First-principles data

When SiMe(C(C(F)(F)F)(C(F)(F)F)C(F)(F)F)Cl2, 300 °C is calculated with B3LYP-D3(BJ), the TS energy on the oxide surface is 0.99 eV and the ΔEr on the oxide surface is -0.58 eV.
We ran B3LYP-D3(BJ) on TMS–N(CC(F)(F)F)CC(F)(F)F (225 °C) and found that its TS energy on the oxide surface is 0.88 eV and its ΔEr on the oxide surface is -0.76 eV.
We ran B3LYP-D3(BJ) on SiMe2(NCC(F)F)2, 150 °C and found that its TS energy on the oxide surface is 0.37 eV and its ΔEr on the oxide surface is -0.84 eV.
When B(CHMe2)Cl2 reacting at 100 °C is calculated with PySCF (B3LYP, small basis), the TS energy on the oxide surface is 0.39 eV, the ΔEr on the oxide surface is -0.46 eV and the log10 of the oxide selectivity is -4.28.